| Crystal | Symmetry | System | Functional | Remark | Result |
|---|---|---|---|---|---|
| Na2CrO4·4H2O | P21/c | (001) surface, ending in half a plane of Na over H, O, O, H, NaOH, O2H2, OH, H, H, 2 O, Cr, Cr, 2 O, H, H, OH, O2H2, NaOH, H, O, O, H, 2 Na and H, from the bulk band edges | r2SCAN | - | E_vac − E_CBM 3.1 eV |
| Al2O3 (alumina) | - | Mo(i) migration, corundum, q = +3, unpaired electrons: 3 | RPA+ on r2SCAN's orbitals | 1 of the search's elastic bands or relaxations gave no result, which could hide a lower path; this method missed its lab check | migration energy along the [0 0 1] direction 3.85 eV |
| ordered Ga0.75Al0.25N | Pm | point defect V(Al) | HSE06 | - | (2-/3-) charge transition level above the VBM 2.41 eV; (2-/3-) charge transition level below the CBM 1.31 eV |
| MnSb2O4 | P42/mbc | (110) surface, ending in O over Sb and O, from the bulk band edges | r2SCAN+U | - | ionization potential 5.7 eV |
| HoD3-type samarium trihydride (0001) surface | - | outermost layer 3 H, subsurface H, from the bulk band edges | HSE06 | 4f levels left out | ionization potential 4.8 eV |
| TlNa3Cs2O4 (100) surface | P2_1/c | outermost layer Na, subsurface Na and 2 Cs, from the bulk band edges | r2SCAN | - | ionization potential 3.4 eV |
| VO3 (001) surface | C2/m | outermost layer half a plane of O, subsurface half a plane of O and 2 O, from the bulk band edges | r2SCAN+rVV10 | - | E_vac − E_CBM 7.1 eV |
| pyrite-type rhodium diselenide (100) surface | - | outermost layer Se, subsurface Rh | r2SCAN | - | surface formation energy 0.4 J/m² |
| Al2TiO5 (aluminum titanate) | Cmc2_1 | (110) surface plane, outermost layer 2 O, subsurface O | r2SCAN | - | out-of-plane displacement of outer oxygen atoms (positive away from the slab centre) -0.04 Å |
| Ba2MgC6O6N6 | R-3 | - | r2SCAN | - | ΔEf -1.3 eV per atom |
| antifluorite beryllium carbide | - | point defect Si(C), in the growth that favours it most | r2SCAN with HSE06 band edges | - | E_form at the VBM (q = +2) 5.13 eV; E_form at the VBM (q = +1) 4.83 eV; E_form at the VBM (q = 0) 4.78 eV |
| MgTi0.375Ge0.625O3 | R-3 | configurationally random alloy | r2SCAN | - | average Ti–O bond length 1.97 Å; average Ge–O bond length 1.91 Å |
| ZrMn6Sn6 | P6/mmm | (10-11) surface, ending in 2 Sn over 3 Mn | r2SCAN | - | local moment on the manganese atoms nearest the surface 3.98 μB |
| orthorhombic molybdenum monoboride (001) surface | - | outermost layer MoB, subsurface MoB | r2SCAN | - | surface formation energy 3.6 J/m² |
| BaF4 (011) surface | P2_1/m | outermost layer half a plane of F, subsurface half a plane of F and F, from the bulk band edges | r2SCAN | - | E_vac − E_CBM 6.8 eV |
| ThCu2Ba2S5 (10-1) surface | C2/m | outermost layer half a plane of Cu, subsurface S and S, from the bulk band edges | r2SCAN | - | E_vac − E_CBM 3.8 eV |
| Ti2La2SiO9 | C2/m | self-trapped hole polaron | r2SCAN | - | energy gain upon self-trapping 0.75 eV; level energy relative to the VBM (E − E_VBM) 2.03 eV; lattice deformation energy 1.28 eV; migration barrier 0.23 eV |
| WCu2O4 | P-1 | point defect Gd(Cu), site 2i at 0.22 0.7 0.4 | r2SCAN with HSE06 band edges | further charges may be stable | emission FWHM at 300 K for hole capture in charge state +1 0.38 eV |
| Ag2MgSnSe4 | I-42m | (001) surface, ending in half a plane of Ag over 2 Se | r2SCAN+rVV10 | - | out-of-plane displacement of outer silver atoms (positive away from the slab centre) -1.30 Å |
| InZnPS | R3m | point defect Sn(In), in the growth that favours it most | r2SCAN with HSE06 band edges | further charges may be stable | midgap formation energy -0.02 eV |
| heidornite (Na2Ca3B5O18S2H2Cl) | - | point defect V(O), site 8f at 0.22 0.03 0.39, in the growth that favours it most | r2SCAN with HSE06 band edges | further charges may be stable | midgap formation energy 2.11 eV |
| baddeleyite (zirconia) | - | Cl(O)-Nb(Zr) associate | HSE06 | - | acceptor ionization energy (0/-) 5.00 eV; (0/-) charge transition level below the CBM 0.21 eV; (-/2-) charge transition level above the VBM 5.08 eV; (-/2-) charge transition level below the CBM 0.13 eV |
| ZnCu2Zr | Fm-3m | Mn as a dilute alloying solute | r2SCAN | it replaces Zn | solution enthalpy at the solid solubility limit 0.36 eV; volume change ΔV 3.0 Å³ per solute atom; magnetic moment of the solute atom 4.0 μB |
| AuMgCa4 (100) surface | F-43m | outermost layer 4 Ca, subsurface Ca and, on the other side, outermost layer Ca, subsurface 2 Ca | r2SCAN | - | mean surface excess energy per unit area 0.66 J/m²; tensile surface stress averaged over both faces and all in-plane directions 0.5 N/m |
| Al4Sc2Sr6O15 (100) surface | C2 | outermost layer O, subsurface SrScO and Al, from the bulk band edges | r2SCAN | - | E_vac − E_CBM 0.2 eV |
| Ba3AgUS6 | R-3c | (11-20) surface, ending in 2 Ba over 2 S | r2SCAN+rVV10 | - | energy of the lowest unoccupied surface state below the CBM 0.12 eV; average surface stress (fxx + fyy)/2 (positive in tension) 0.3 N/m |
| delafossite silver ferrite (01-15) surface | R-3m | outermost layer half a plane of Ag, subsurface O, from the bulk band edges | r2SCAN+U | - | ionization potential 5.0 eV |
| zinc-blende indium phosphide | F-43m | Be(In)-C(P) associate | r2SCAN | - | (-/2-) charge transition level above the VBM 0.15 eV |
| La2S3 (lanthanum sulfide) | Pnma | point defect Ca(La), site 4c at 0.14 0.25 0.2, in the growth that favours it most | r2SCAN+rVV10 with HSE06 band edges | further charges may be stable | midgap formation energy 0.87 eV |
| β-nickel oxalate (011) surface | - | outermost layer O, subsurface O and C, from the bulk band edges | HSE06 | - | E_vac − E_CBM 4.0 eV |
| Cu2MgSiTe3S | Cm | Mg vacancy | r2SCAN+rVV10 with HSE06 band edges | further charges may be stable | unpaired-spin count for q = -1 1; unpaired-spin count for q = -2 0.00 |
| cubic Cu5Lu (111) surface | - | outermost layer Cu, subsurface Cu and Lu | r2SCAN | - | work function φ 4.4 eV |